Computed values

Task: estimate the r2SCAN+rVV10 result for BCl3 adsorbed on bare Co(0001) (coverage 1.19 per nm², intact) (remark: at best metastable, as a reacted form is lower in r2SCAN+rVV10).
Answer: shortest bond from adsorbate Cl to surface Co 2.39 Å, shortest bond from adsorbate B to surface Co 2.20 Å and largest change in B-Cl bond length on adsorption 0.158 Å

Task: estimate the rev-vdW-DF2 result for SiHCl3* on Co/Si-terminated CoSi(100) precovered with 7.7 O*/nm² (1.17 nm² cell) (remark: the surface itself rearranges; the layer rearranges into a lower form than its reference; an adsorbed state may be short-lived; it may split as it lands; the layer has a lower arrangement that the search missed).
Answer: shortest bond from adsorbate Cl to surface Co 2.35 Å, longest Cl-Si bond length within the adsorbate 2.11 Å and Si-H bond length within the adsorbate 1.48 Å